First-principles data

We ran B2GP-PLYP-D3(BJ)//ωB97X-D3(BJ) on gaseous SiH3(NsBu2) (name: (di-sec-butylamino)silane (DSBAS)) (remark: not checked against measurements) and found that its vertical ionization energy is 7.94 eV and its adiabatic ionization energy is 7.55 eV. We ran ωB97M-V//ωB97X-D3(BJ) on gaseous SiF2(OEt) (name: ethoxodifluorosilicon) (remark: not checked against measurements) and found that its vertical ionization energy is 9.14 eV, its adiabatic ionization energy is 7.59 eV, its vertical electron affinity is 1.25 eV, its adiabatic electron affinity is 2.18 eV and its anion vertical detachment energy is 3.01 eV. When gaseous SnH2F2 (name: difluorodihydridotin) is calculated with r²SCAN-D4//ωB97X-D3(BJ) (remark: not checked against measurements), the vertical ionization energy is 11.93 eV, the adiabatic ionization energy is 11.50 eV, the adiabatic electron affinity is 0.98 eV and the anion vertical detachment energy is 2.77 eV. When gaseous GeBr2 (name: dibromogermylene) is calculated with r²SCAN-D4//ωB97X-D3(BJ) (remark: this method's mean absolute error is over its lab check's limit), the vertical ionization energy is 9.73 eV. When gaseous Rh(CO)(PH3) (name: carbonyl(phosphine)rhodium) is calculated with B2GP-PLYP-D3(BJ)//ωB97X-D3(BJ) (remark: not checked against measurements), the vertical ionization energy is 7.45 eV, the vertical electron affinity is 1.36 eV, the adiabatic electron affinity is 1.76 eV and the anion vertical detachment energy is 2.25 eV. When gaseous ZrMeF (name: fluoro(methyl)zirconium) is calculated with CCSD(T)//ωB97X-D3(BJ) (remark: not checked against measurements; a ground state's spin is unsure), the vertical ionization energy is 6.91 eV, the adiabatic ionization energy is 6.64 eV, the vertical electron affinity is 0.96 eV and the adiabatic electron affinity is 1.03 eV. When gaseous SiMe3(OMe) (name: methoxytrimethylsilane) is calculated with r²SCAN-D4//ωB97X-D3(BJ) (remark: not checked against measurements), the vertical ionization energy is 9.27 eV and the adiabatic ionization energy is 8.87 eV. When gaseous SiOCl(OH) (name: chloro(hydroxo)oxosilicon) is calculated with r²SCAN-D4//ωB97X-D3(BJ) (remark: not checked against measurements), the vertical ionization energy is 10.92 eV, the adiabatic ionization energy is 10.40 eV, the vertical electron affinity is 0.24 eV, the adiabatic electron affinity is 1.35 eV and the anion vertical detachment energy is 2.64 eV. We ran CCSD(T)//ωB97X-D3(BJ) on gaseous SiMeF2 (name: difluoro(methyl)silicon) (remark: not checked against measurements) and found that its vertical ionization energy is 8.97 eV, its adiabatic ionization energy is 7.65 eV, its vertical electron affinity is 0.98 eV and its anion vertical detachment energy is 2.23 eV. When gaseous TiOBr2 (name: dibromooxotitanium) is calculated with B2GP-PLYP-D3(BJ)//ωB97X-D3(BJ) (remark: not checked against measurements), the vertical ionization energy is 10.89 eV, the adiabatic ionization energy is 10.23 eV, the vertical electron affinity is 2.09 eV, the adiabatic electron affinity is 2.41 eV and the anion vertical detachment energy is 2.56 eV. When gaseous CFClBrI (name: bromochlorofluoroiodomethane) is calculated with PBE0-D3(BJ)//ωB97X-D3(BJ), the vertical ionization energy is 9.70 eV and the adiabatic ionization energy is 9.54 eV. When gaseous CoH(CO)4 (name: tetracarbonylhydridocobalt) is calculated with PBE0-D3(BJ)//ωB97X-D3(BJ) (remark: not checked against measurements; the double hybrid and the other functionals disagree), the vertical ionization energy is 8.71 eV, the adiabatic ionization energy is 7.99 eV and the adiabatic electron affinity (the anion is rearranged) is 0.73 eV. We ran r²SCAN-D4//ωB97X-D3(BJ) on gaseous SiF2(NEtMe) (name: (ethylmethylamido)difluorosilicon) (remark: not checked against measurements) and found that its vertical ionization energy is 8.01 eV, its adiabatic ionization energy is 7.13 eV, its vertical electron affinity is 0.69 eV, its adiabatic electron affinity is 1.56 eV and its anion vertical detachment energy is 2.42 eV. When gaseous Bi(NMe2)2 (name: bis(dimethylamido)bismuth) is calculated with CCSD(T)//ωB97X-D3(BJ) (remark: not checked against measurements), the vertical ionization energy is 6.36 eV, the adiabatic ionization energy is 6.06 eV, the vertical electron affinity is 0.90 eV, the adiabatic electron affinity is 1.35 eV and the anion vertical detachment energy is 1.49 eV. We ran CCSD(T)//ωB97X-D3(BJ) on gaseous Te(CF3)Cl (name: chloro(trifluoromethyl)tellurium) (remark: not checked against measurements) and found that its vertical ionization energy is 9.26 eV, its adiabatic ionization energy is 9.12 eV, its vertical electron affinity is 0.92 eV, its adiabatic electron affinity is 1.99 eV and its anion vertical detachment energy is 3.54 eV. When gaseous MgCl(SH) (name: chloro(sulfanyl)magnesium) is calculated with PBE0-D3(BJ)//ωB97X-D3(BJ) (remark: not checked against measurements), the vertical ionization energy is 9.79 eV, the adiabatic ionization energy is 9.57 eV, the vertical electron affinity is 0.47 eV, the adiabatic electron affinity is 1.08 eV and the anion vertical detachment energy is 1.80 eV. We ran ωB97M-V//ωB97X-D3(BJ) on gaseous CHF=CF (name: 1,2-difluorovinyl radical) (remark: not checked against measurements) and found that its vertical ionization energy is 10.42 eV, its vertical electron affinity is 1.32 eV and its anion vertical detachment energy is 2.73 eV. We ran PBE0-D3(BJ)//ωB97X-D3(BJ) on gaseous Mo(NtBu)Cl2 (name: (tert-butylimido)dichloromolybdenum) (remark: not checked against measurements) and found that its vertical ionization energy is 8.15 eV, its adiabatic ionization energy is 7.83 eV and its vertical electron affinity is 1.28 eV. We ran B2GP-PLYP-D3(BJ)//ωB97X-D3(BJ) on gaseous GeH3(OiPr) (name: isopropoxygermane) (remark: not checked against measurements) and found that its vertical ionization energy is 9.91 eV and its adiabatic ionization energy is 9.31 eV. When gaseous pyrrolidine is calculated with CCSD(T)//ωB97X-D3(BJ), the vertical ionization energy is 9.00 eV and the adiabatic ionization energy is 7.98 eV. We ran CCSD(T)//ωB97X-D3(BJ) on gaseous BH2(NEtMe) (name: (ethylmethylamino)borane) and found that its vertical ionization energy is 9.61 eV. When gaseous MoCpH(CO)2 (name: dicarbonyl(cyclopentadienyl)hydridomolybdenum) is calculated with B2GP-PLYP-D3(BJ)//ωB97X-D3(BJ) (remark: not checked against measurements; a ground state's spin is unsure), the vertical ionization energy is 7.56 eV, the adiabatic ionization energy is 7.27 eV, the vertical electron affinity is 1.45 eV and the adiabatic electron affinity is 1.93 eV. When gaseous CoBr(CO) (name: bromo(carbonyl)cobalt) is calculated with B2GP-PLYP-D3(BJ)//ωB97X-D3(BJ) (remark: not checked against measurements), the vertical ionization energy is 9.61 eV, the adiabatic ionization energy is 9.20 eV, the vertical electron affinity is 0.81 eV, the adiabatic electron affinity is 1.29 eV and the anion vertical detachment energy is 1.44 eV. We ran PBE0-D3(BJ)//ωB97X-D3(BJ) on gaseous AlMe3(NMe3) (name: trimethyl(trimethylamine)aluminium) (remark: not checked against measurements) and found that its vertical ionization energy is 8.54 eV and its adiabatic ionization energy is 7.67 eV. When gaseous ScHCl2 (name: dichlorohydridoscandium) is calculated with CCSD(T)//ωB97X-D3(BJ) (remark: not checked against measurements), the vertical ionization energy is 10.77 eV, the adiabatic ionization energy (the cation is rearranged) is 9.44 eV, the vertical electron affinity is 1.22 eV, the adiabatic electron affinity is 1.43 eV and the anion vertical detachment energy is 1.69 eV. When gaseous SO(OH)2 (name: sulfurous acid) is calculated with CCSD(T)//ωB97X-D3(BJ), the vertical ionization energy is 11.20 eV and the adiabatic ionization energy is 10.36 eV. When gaseous AlBrI2 (name: bromodiiodoaluminium) is calculated with CCSD(T)//ωB97X-D3(BJ), the vertical ionization energy is 9.82 eV and the adiabatic ionization energy is 9.54 eV. When gaseous Mo(PF3)2 (name: bis(trifluorophosphine)molybdenum) is calculated with r²SCAN-D4//ωB97X-D3(BJ) (remark: not checked against measurements; a ground state's spin is unsure), the vertical ionization energy is 7.63 eV, the adiabatic ionization energy is 6.89 eV, the vertical electron affinity is 1.40 eV and the adiabatic electron affinity is 1.87 eV. When gaseous RhF4 (name: rhodium tetrafluoride) is calculated with PBE0-D3(BJ)//ωB97X-D3(BJ) (remark: not checked against measurements), the vertical ionization energy is 12.76 eV, the vertical electron affinity is 4.46 eV, the adiabatic electron affinity is 4.77 eV and the anion vertical detachment energy is 5.09 eV. We ran B2GP-PLYP-D3(BJ)//ωB97X-D3(BJ) on gaseous Ta(NMe2)5 (name: pentakis(dimethylamido)tantalum (PDMAT)) (remark: not checked against measurements) and found that its vertical ionization energy is 7.03 eV and its adiabatic ionization energy is 6.17 eV. When gaseous SeCl(OMe) (name: chloro(methoxo)selenium) is calculated with PBE0-D3(BJ)//ωB97X-D3(BJ) (remark: not checked against measurements), the vertical ionization energy is 8.91 eV, the adiabatic ionization energy is 8.58 eV, the vertical electron affinity is 0.19 eV, the adiabatic electron affinity is 1.72 eV and the anion vertical detachment energy is 3.36 eV. We ran ωB97M-V//ωB97X-D3(BJ) on gaseous SiMe3(Me-amd) (name: (N,N'-dimethylacetamidinato)trimethylsilane) (remark: not checked against measurements) and found that its vertical ionization energy is 7.80 eV and its adiabatic ionization energy is 7.43 eV.